Computed values

Crystal & Space group & System & Theory & Remark & Result & measured \\
\hline
orthorhombic Ge3 Mg1 O4 & Amm2, #38 & - & r2SCAN & - & electron effective mass m* 0.43 m_e & - \\
monoclinic ordered HfSe₁.₅S₀.₅ & Cm, #8 & isolated sheet, layer count 1 & PBEsol & - & E_vac − E_CBM 5.19 eV & - \\
trigonal F6 K2 Pt1 & P3̄, #147 & neutral F self-interstitial (Fᵢ), 27-site supercell & WC & - & net spin magnetic moment per cell 1 μB; maximum atom-resolved spin moment 0.425 μB & - \\
rhombohedral ordered Na₀.₅Li₀.₅TaO₃ & R3, #146 & - & RPBE & doubtful: it relaxed to a cell whose proportions differ from the given one's by over 8% & V/N 13.6 Å3/atom & - \\
Fe2CoNi & Pmmm & (110) surface, 8.2 Å film & PBEsol & - & total magnetic moment per atom 1.95 μB per atom & - \\
rhombohedral ordered Na₀.₅Li₀.₅NbO₃ & R3, #146 & N substitutional on O (NO) (4-fold site), substituted fraction x = 1/24 & PBE & doubtful: it includes the strain energy of another functional's geometry & substitutional energy 4.94 eV & - \\
(101̄0)-oriented hexagonal Pd₂Si surface & - & d_slab = 11.2 Å & PBEsol & - & electronic density of states near the Fermi level (within about 0.2 eV) 0.259 states/eV per atom & - \\
monoclinic O5 Sb1 Ta1 & Cc, #9 & - & PBE & - & calculated energy band gap 2.05 eV & - \\
orthorhombic ordered Mg₀.₅Zn₀.₅SiO₃ & I222, #23 & - & SevenNet-0 (machine-learned potential) & - & G_VRH 31.70 GPa; Hill Young's modulus EH 87.19 GPa; maximum phonon frequency at Γ (simulation cell) 1074 cm^-1; energy of mixing ΔE_mix (reference states: ZnSiO₃ and MgSiO₃, both in space group Ibam) -1.572 meV per atom; Poisson's ratio (Voigt–Reuss–Hill average) 0.375; isotropic aggregate VP 7.551 km/s & - \\
Ga4AlP3As2 & Cm & neutral P vacancy (next to 2 Al and 2 Ga), 30-atom cell & LDA & doubtful & net spin magnetic moment per cell 0.405 μB; maximum atom-resolved spin moment 0.154 μB & - \\
orthorhombic ordered Sn₀.₇₅Si₀.₁₂₅Ge₀.₁₂₅O₂ & Immm, #71 & - & mBJ & - & electron effective mass m* 0.28 m_e & - \\
cooperite (PtS) & - & Sb substitutional on Pt (SbPt), substituted fraction x = 1/16 & PBEsol & doubtful: two programs disagree under PBEsol & calculated E_gap (HOMO-LUMO) 0.000 eV & - \\
NbC & P63/mmc & (10-10) surface, 5.4 Å film & MACE-MPA-0 (machine-learned potential) & - & specific surface energy 2.34 J/m² & NbC (Fm-3m): mean surface energy = 2.35 J/m² \\
(112̄0)-oriented trigonal ordered Mg₀.₅Zn₀.₅S₀.₅Se₀.₅ surface & P3m1, #156 & d_slab = 10.1 Å & PBE & - & mean NN distance 2.382 Å; film thickness t from the outermost nuclear positions 8.462 Å; smallest interatomic separation 2.260 Å & - \\
(010)-oriented orthorhombic Ga2 In1 Sb3 surface & Imm2, #44 & d_slab = 6.7 Å & PBE+D3(BJ) & doubtful: it includes the strain energy of another functional's geometry & specific surface energy 0.62 J/m² & - \\
(001)-oriented rutile-type IrO₂ surface & - & d_slab = 4.8 Å & rVV10 & doubtful: it includes the strain energy of another functional's geometry & specific surface energy 2.80 J/m² & - \\
CdI2-type MgCl₂ & - & neutral Cl vacancy (VCl), 72-atom supercell at +1% (0001) epitaxial strain & rVV10 & - & average outward movement of the atoms coordinating the defect site -0.040 Å; maximum displacement of a host atom from its unrelaxed position 0.062 Å & - \\
LaNi2P2 & I4/mmm & (100) surface, 4.0 Å film & PBEsol & - & electronic density of states near the Fermi level (within about 0.2 eV) 0.587 states/eV per atom & - \\
(001)-oriented orthorhombic Fe1 Sb2 surface & Pnnm, #58 & d_slab = 7.8 Å & PET-OMAD-S (machine-learned potential) & - & specific surface energy 1.18 J/m² & - \\
monoclinic ordered InAs₀.₆Sb₀.₄ & Cm, #8 & - & rev-vdW-DF2 & - & V/N 32.3 Å3/atom & - \\
Si5C2Ge3 & I-4m2 & (100) surface, 3.6 Å film & PET-OMAD-S (machine-learned potential) & - & specific surface energy 0.90 J/m² & - \\
monoclinic C1 Ge5 Si5 Sn1 & Pm, #6 & In substitutional on Si (InSi) (site 1 of 5), substituted fraction x = 1/10 & r2SCAN & - & substitutional energy -0.97 eV & - \\
monoclinic As1 B2 In2 P3 & Pm, #6 & - & MACE-MPA-0+D3(BJ) (machine-learned potential) & - & formation energy 0.15 eV atom⁻¹ & - \\
InAlO3 & R3c & (11-20) surface, 5.2 Å film & PBEsol & - & calculated direct gap Eg,dir 1.635 eV & - \\
orthorhombic B4 Co1 Fe3 & Amm2, #38 & - & PBEsol & - & unit-cell parameter a 6.010 Å; unit-cell edge length b 2.809 Å; lattice parameter c 7.287 Å & - \\
tetragonal Ga2 Ta3 & P4/mbm, #127 & Si substitutional on Ga (SiGa), 25% Si-doped & PBE & - & electronic density of states near the Fermi level (within about 0.4 eV) 0.322 states/eV per atom & - \\
(001)-oriented monoclinic Bi2 In2 Ni3 surface & C2/m, #12 & d_slab = 15.4 Å & PBE & - & calculated energy band gap 0.00 eV & - \\
trigonal C1 Hf1 W1 & P3m1, #156 & - & PBEsol & - & K0 251 GPa & - \\
monoclinic S3 Se1 Sn1 V1 & P2₁/m, #11 & - & PBE+D3(BJ) & - & electronic density of states near the Fermi level (within about 0.4 eV) 0.568 states/eV per atom; spin polarization ratio near the Fermi energy 46.90 %; maximum atom-resolved spin moment 0.833 μB & - \\
(001)-oriented rocksalt ZrN surface & Fm3̄m, #225 & d_slab = 6.9 Å & PBEsol & doubtful: it includes the strain energy of another functional's geometry & specific surface energy 1.73 J/m² & - \\
(101̄0)-oriented hexagonal La1 Y1 surface & P6₃/mmc, #194 & d_slab = 6.4 Å & r2SCAN & doubtful: it includes the strain energy of another functional's geometry & specific surface energy 0.87 J/m² & - \\
(0001)-oriented dhcp Al surface & - & d_slab = 11.7 Å & WC & doubtful: it includes the strain energy of another functional's geometry & specific surface energy 0.94 J/m² & Al (fcc, Fm-3m): mean surface energy = 1.14 J/m² \\